Calculated properties

Formula, Symmetry, Case, Functional, Remark, Result
RuAl, Pm-3m, "antisite disorder, long-range order parameter 0.51, where 1 is ordered and 0 random", r2SCAN on PBEsol geometries, "run without spin, though such a defect may be magnetic", density of states at the Fermi level 0.55 states/(eV atom); per-atom energy increase over the pristine crystal 0.273 eV/atom
Heusler Ni2NbGa, Fm-3m, r2SCAN structure, PBEsol + Boltzmann transport with a constant mean free path, the same calculation in r2SCAN missed its lab check; the lattice has imaginary phonons at 295 K in one or more functionals, apparent carrier conc. n_Hall at 295 K (from magnitude of avg. RH) 2.07 ×10²² cm⁻³; Hall mobility μH at 295 K per nanometer of mean free path 2.39 cm² V⁻¹ s⁻¹
gaseous Ga(O)Me, -, name: methyloxogallium, ωB97M-V//ωB97X-D3(BJ), -, O 2p character of the vertically ionized orbital 86 %; Ga 4p character of the vertically ionized orbital 11 %; rms radius of the hole orbital for vertical ionization 1.1 Å
Si32P4O74 supercell representing PSG with Si/P = 8, -, "reaction Si-O + H2O → Si-OH + H-O of one molecule with one Si-O bond, in the pre-reactive complex for attack at Si in 4-fold O coordination, at a typical 1.6 Å bond to a leaving O that links 2 Si at an angle of 161°", r2SCAN+rVV10, the glass is a bond-switching model, Si···O separation of the attacked centre and the leaving atom 1.60 Å; d(Si–O) between the attacked atom and the O from the molecule 3.20 Å; separation of the migrating hydrogen from the molecule-derived oxygen 0.97 Å; O(leaving)–H(transferred) distance 3.11 Å
a-InGaZnO (In:Ga:Zn = 3:1:1), -, "In atom (bonded to 5 O; to 6 O without the defect; 3.64 Å from the defect) at an O vacancy holding one H (charge -1; as H on metal; the missing O was bonded to 3 In; nearest metals In at 1.8 Å, In at 2.0 Å, In at 2.5 Å, Zn at 2.6 Å and In at 3.6 Å)", HSE06 on r2SCAN geometries, "such values missed their lab check, which had only other elements; a learned potential made the glass; metals trap two of the electrons, and in HSE06 such forms are almost never as stable as charge +1", ¹¹⁵In quadrupole coupling C_Q (eQV_zz/h) -376 MHz
Si at the Σ3 (112)[1-10] symmetric tilt grain boundary (coherent twin) in bcc Mo, -, "substituting for Mo, 8.22 solute atoms per nm²", r²SCAN, -, closest Si-Mo approach 2.57 Å; minimum Si-Si distance 2.73 Å; Bader charge qB of the Si impurity -0.40 e; solute-induced expansion normal to the boundary (relative to the clean boundary) -0.25 Å
bare Cr2O3(01-12), -, "reaction Cr* + 3 Hacac(g) → Cr vacancy holding 3 H + Cr(acac)3(g) at a top Cr atom (originally bonded to 5 O), 1.32 nm² cell", ωB97M-V//r2SCAN+rVV10, r2SCAN+rVV10 missed its lab check on which materials etch, overall energy of reaction per atom etched -2.36 eV
"indium gallium oxide (amorphous, 1 In per 2 Ga)", -, "In atom (bonded to 6 O; to 5 O without the defect; 2.66 Å from the defect) at interstitial H (charge +1; as a hydroxyl; nearest metals Ga at 2.5 Å, Ga at 2.6 Å, In at 2.7 Å, Ga at 2.7 Å and In at 2.9 Å)", r²SCAN, "such values missed their lab check, which had only other elements; a learned potential made the glass; includes a lasting rearrangement of the glass", ¹¹⁵In quadrupole coupling C_Q (eQV_zz/h) 255 MHz; quadrupole asymmetry parameter η 0.56
"HfO2 in the tetragonal P42/nmc structure with Cr replacing 18.8% of the cations, charge-balanced by vacancies on 4.69% of the O sites", -, "zero pressure, one Hf26Cr6O61 SQS", LDA, "not checked against measurements; the tetragonal cell is distorted, and is tetragonal only on average", direction-averaged optical permittivity 5.64
WSi2, I4/mmm, "vacancies created by randomly removing Si atoms, Si-site fraction 18%, overall site fraction 12.2/100", r2SCAN on PBEsol geometries, "a cell changed shape, which a film might not allow", density of states at the Fermi level 0.43 states/(eV atom)
polar orthorhombic HfO2 (space group 29) with cation-site Y at 6.25% and compensating O vacancies on 1.56% of the O sublattice, -, "single-domain (001) epitaxial film at -1% in-plane biaxial strain, single Hf30Y2O63 SQS, 1 ∥ long axis, 3 ∥ polarization defined relative to the fluorite phase", r²SCAN, not checked against measurements, "effective piezoelectric coefficient d33,f of a clamped film along the film normal -2.26 pm/V"
Ta-terminated rock-salt TaN(111) / bcc Mo(110) junction, -, "lower crystal first, 5:6 ratio of surface cells, max. strain 0.7%, 19° between close-packed directions of adjacent crystals", PBEsol + Landauer transport, the same calculation in r2SCAN missed its lab check on sharp joins of pure metals; an idealized interface, specific resistance 1.34 fΩ m²; average electron reflection probability R from the lower TaN side 71.1 %; average probability that an electron coming from the upper Mo is reflected 59.8 %; Landauer conductance per unit area 0.4871 ×10¹⁵ S/m²
bixbyite In2O3, -, "interstitial F (F_i), most favourable atomic arrangement for each defect charge", HSEsol, not checked against measurements, Ω_rel at q = 0 7.7 Å3
iridium adatom on the (111) face of fcc iridium, -, bulk-truncated surface, RPBE, the same calculation in r2SCAN missed its lab check, "migration energy barrier 0.36 eV; activation energy of diffusion, formation plus migration 1.98 eV"
gas-phase ligand exchange between BCl3 and SiH(CH3)3 to form BHCl2 and SiCl(CH3)3, -, -, transition-state theory with Eckart tunneling on r2SCAN-D4//ωB97X-D3(BJ), not checked against measurements, common logarithm of the high-pressure limiting rate coefficient in cm³ molecule⁻¹ s⁻¹ at 100 °C -22.3; common logarithm of the high-pressure limiting rate coefficient in cm³ molecule⁻¹ s⁻¹ at 200 °C -20.6; common logarithm of the high-pressure limiting rate coefficient in cm³ molecule⁻¹ s⁻¹ at 300 °C -19.5; common logarithm of the high-pressure limiting rate coefficient in cm³ molecule⁻¹ s⁻¹ at 400 °C -18.6
rs-Ga0.75Sc0.25N with 4.17 cation% B, -, "zero pressure, one Ga34Sc12B2N48 SQS", r²SCAN, not checked against measurements, lattice constant a 4.314 Å
5-atom molybdenum nucleus on the clean NiAl(110) surface, -, "lowest-energy structure found, unreacted with the surface", RPBE, the same calculation in r2SCAN+rVV10 missed its lab check, "−E_form per atom of the adsorbed cluster, relative to isolated adatoms (positive = stable) 1.66 eV; ΔE for detaching one adatom to infinite separation on the surface 1.28 eV; excess energy per atom relative to the bulk metal 1.59 eV; average energy per atom needed to remove all atoms of the cluster from the surface to vacuum as free atoms 4.06 eV"
interstitial oxygen in amorphous InGaZnO4, -, "site of a peroxide dumbbell at defect charge 0, one O lying 1.91 and 2.08 Å from two Ga atoms, its partner 2.00 Å from Zn and 2.17 Å from In", HSE, "a learned potential made the glass; not checked against measurements, and a related check on crystals missed; a single hole may be bound too weakly; one site in one model; includes a lasting rearrangement of the glass; a lower form of another sort isn't counted", correlation energy U including structural relaxation -1.12 eV
a-InGaZnO (In:Ga:Zn = 4:2:3), -, "Zn atom (neighbours O at 1.90, 1.97, 2.04 and 2.15 Å; H at 1.72 Å; nearest metal Zn at 2.76 Å; 1.72 Å from the defect) at interstitial H (charge 0; as H on metal; nearest metals Zn at 1.7 Å, In at 2.4 Å, Zn at 3.0 Å, In at 3.2 Å and Zn at 3.2 Å)", r²SCAN, a learned potential made the glass; the structure isn't a minimum in HSE06; this form is never the stable one in HSE06, local s spin magnetization inside the PAW sphere -0.018 electrons; p spin population ρp inside the atom's PAW sphere -0.001 electrons; d component of the site-projected spin magnetisation (PAW sphere) 0.100 electrons
"unsaturated bond on a Si atom bonded to three other Si atoms, close to the interface of Si2N2O on Si(001)", -, "1.0 Å into the Si from interface 2, total charge -1, reaction: Si-H + H in a bond of the channel → bare Si + H2", HISS + transition-state theory with a kT/h prefactor, one path at one site in one model; the bonds that change differ from those named; the products have a lower arrangement; the same calculation in HSE06 missed its lab check, "log10 k_−1 (k_−1 in s⁻¹, reverse step, ZPE-corrected) at 125 °C 1.5; log10 k_−1 (k_−1 in s⁻¹, reverse step, ZPE-corrected) at 400 °C 6.4"
(0001)-oriented α-quartz (SiO2) with 9.7 × 10¹⁴ geminal surface hydroxyls per cm², -, "etch step (*O)2SiF2 + CF2(g) → (*O)SiF2-CF2-*O (CF2 inserting into the Si-O back bond), 1.44 nm² surface cell", r2SCAN+rVV10, -, zero-point energy correction to the barrier relative to the adsorbed reactant 0.03 eV; zero-point vibrational energy (ZPVE) contribution to the transition state energy relative to isolated reactants 0.08 eV; zero-point energy correction to the adsorption energy prior to reaction 0.05 eV; zero-point energy correction to the reaction energy relative to the separated reactants 0.11 eV
rutile SnO2, P42/mnm, "P on Sn's site, charge +1, no free-carrier scattering, 1e20 defects/cm³", HSE06 (partly with r2SCAN force constants) + T-matrix and Boltzmann transport, the same calculation in r2SCAN missed its lab check on dopants that give free carriers, ⟨τph-def⁻¹⟩ at 1.5 THz (mass difference only) 0.39 ns⁻¹; ⟨τph-def⁻¹⟩ at 2 THz (mass difference only) 1.2 ns⁻¹; ⟨τph-def⁻¹⟩ at 3 THz (mass difference only) 7.0 ns⁻¹; ⟨τph-def⁻¹⟩ at 4 THz (mass difference only) 26 ns⁻¹; ⟨τph-def⁻¹⟩ at 6 THz (mass difference only) 57 ns⁻¹; ⟨τph-def⁻¹⟩ at 8 THz (mass difference only) 33 ns⁻¹
KNbO3 crystallized in a perovskite lattice, -, "(001) film at +2% biaxial strain, space group Amm2, pseudocubic axes a ≤ b, single domain at 0 K and fixed strain", GGA-PBEsol, "the same calculation in r2SCAN+rVV10 missed its lab check; the cell is polar, so this may be a frozen ferroelectric's response", smallest principal component of the static permittivity tensor 16.5; middle eigenvalue of the static dielectric tensor 24.6; max. principal static k-value 101
gaseous MoF2, -, name: molybdenum difluoride, r2SCAN-D4//ωB97X-D3(BJ), not checked against measurements; a ground state's spin is unsure, adiabatic electron affinity Eea 1.34 eV; VDE (anion) 2.00 eV